Task: estimate the HSE06 on r2SCAN+rVV10 geometries result for a freestanding (001)-oriented Hf0.5Zr0.5O2 thin film 6 cation layers thick, cut from the ferroelectric orthorhombic Pca2_1 phase (polar axis ∥ c, alternating Hf/Zr planes, 3 H2O added per face per 26 Å², +/− faces from as-cut P) (remark: the same calculation in r2SCAN+rVV10 missed its lab check; the film left that phase as it relaxed, and what it became depends on the search; rough, as the bare film leaves this phase).
Answer: [E(slab + n H2O) − E(bare slab) − n E(H2O)]/n -0.866 eV